formula	space group	case	method	remark	result
H-passivated Si(111) slab, one H per top Si atom, with 5.2 HF per square nanometre adsorbed on it	-	removal of one surface atom as SiF3(g), 1.15 nm² surface cell	r2SCAN+rVV10	not checked against measurements; a rebuilt layer, which a real surface needn't reach; an upper bound	E_removal (easiest site found, any ligands from the surface) 3.45 eV
cubic aluminium antimonide (AlSb)	F-43m, No. 216	slip by 1/6[11-2] on (111), glide-set plane, compressed 3% along the slip-plane normal, with the work term of that constant normal stress included in the energy	LDA on r2SCAN geometries	not checked against measurements	unstable SFE with out-of-plane relaxation only 1234 mJ/m²; generalised stacking fault energy at complete slip, with relaxation restricted to the normal direction 35.0 mJ/m²
CH2-bridged OSG (SiCOH) with CH2 at 25% of the bridging sites (modeled as Si32C16O48H32)	-	one CO molecule	PBE0-D3(BJ) on r2SCAN+rVV10 geometries	not checked against measurements; the glass is a bond-switching model	solution energy at the most stable site (relative to the free gas, negative if bound, median of 5 cells) -0.32 eV
wurtzite Al0.67Sc0.33N with Ga on 8.33% of the cation sites	-	stress-free, one quasi-random Al28Sc16Ga4N48 cell	r2SCAN+rVV10	-	calculated density 3.619 g cm⁻³; ω_eff,⊥ of the polar phonons (⊥ c) 604 cm⁻¹; c-axis effective polar phonon wavenumber 487 cm⁻¹
Al3Sc	Pm-3m	Ge on Sc's site	r2SCAN meta-GGA	-	relaxation volume in a 216-site supercell 1.5 Å^3; shortest defect–Al distance 2.85 Å; Bader charge on the Ge point-defect atom -0.80 e
InGaZnO4 (R3m) with Be on 6.25% of the Zn sites (7.7×10²⁰ cm⁻³)	-	crystal with Ga and Zn in separate layers, periodic array of neutral dopants, at the undoped r2SCAN lattice, no spin-orbit coupling	TASK on r2SCAN geometries	the same calculation in HSE06 missed its lab check	calculated Eg(doped) − Eg(undoped), taken between host-like band edges 0.035 eV
indium gallium oxide (amorphous, 1 In per 1 Ga)	-	O atom (bonded to 1 In and 2 Ga; 3.65 Å from the defect) at interstitial H (charge +1; as a hydroxyl; nearest metals In at 2.6 Å, In at 2.7 Å, Ga at 2.8 Å, In at 2.8 Å and Ga at 2.9 Å)	r2SCAN meta-GGA	such values missed their lab check; a learned potential made the glass	¹⁷O NMR quadrupolar coupling parameter C_Q 3.78 MHz; η (EFG) 0.57
polar orthorhombic HfO2 (space group 29) with cation-site Al at 6.25% and compensating O vacancies on 1.56% of the O sublattice	-	(001) layer under equibiaxial strain of -3%, one Hf30Al2O63 special quasi-random cell, domain-wall-free polarization reversal through the tetragonal phase	DFT-LDA	not checked against measurements	polarization reversal barrier 80.3 meV per formula unit; energy difference between the reversed and initial states at fixed dopant positions 41.3 meV per formula unit; Psp (half the switching charge along c) 56.3 μC/cm²
single copper adatom on copper (111) with gold on a quarter of the top-layer lattice sites	-	-	transition-state theory on PBEsol with r2SCAN+rVV10's prefactor	not checked against measurements; the added element's arrangement is assumed	per-path rate constant for hopping in the lowest-barrier direction at 25 °C 4.8e+07 s⁻¹; per-path rate constant for hopping in the lowest-barrier direction at 100 °C 4e+08 s⁻¹; per-path rate constant for hopping in the lowest-barrier direction at 250 °C 4.5e+09 s⁻¹; per-path rate constant for hopping in the lowest-barrier direction at 400 °C 1.7e+10 s⁻¹
thiophene adsorbed on amorphous Si2N2O with 1.7 NH2, 3.4 OH and 3.4 NH per nm²	-	not dissociated, surface concentration 0.85E14 cm-2	r2SCAN+rVV10	not checked against measurements; one small patch, and a learned potential made the glass; the surface is metastable, as it has a lower form	Ead (negative values indicate attraction to the surface) -0.52 eV
a-Ga2O3	-	O atom (bonded to 4 Ga; to 3 Ga without the defect; 3.56 Å from the defect) at interstitial H (charge -1; as a hydroxyl; nearest metals Ga at 2.4 Å, Ga at 2.5 Å, Ga at 2.5 Å, Ga at 2.6 Å and Ga at 2.7 Å)	r2SCAN meta-GGA	not checked against measurements; a learned potential made the glass; metals trap two of the electrons, and in HSE06 such forms are almost never as stable as charge +1; includes a lasting rearrangement of the glass; without the cell's charged background, about 0.2 eV higher per unit of positive charge; with the core hole its sign may differ	initial-state contribution to the O 1s binding energy shift from the average over O atoms in the defect-free film 0.58 eV; initial-state oxygen 1s core-electron binding energy minus that of the same atom without the defect 0.07 eV
gaseous SiFBrI2	-	name: bromofluorodiiodosilane	ωB97X-D3(BJ)	-	Si Hirshfeld charge 0.29 e; F Hirshfeld charge -0.18 e; Br Hirshfeld charge -0.06 e; net charge on each I atom from Hirshfeld population analysis -0.03 e